crystal	space group	case	theory	calculated band-gap energy [eV]
eta-AuSn4	Ccce	-3% uniaxial strain along [100]	HSE06	0.00
Ca$_{3}$W$_{2}$N$_{6}$	I4/mmm	-3.6% biaxial (001) strain at constant perpendicular cell length	MS1	0.00
CsRb$_{2}$BiF$_{6}$	R3	-0.5% (0001) biaxial strain	HSE06	6.21
Ga4As2BiP	I-4	+1.6% biaxial strain in the (110) plane, other dimensions held	TPSS	0.00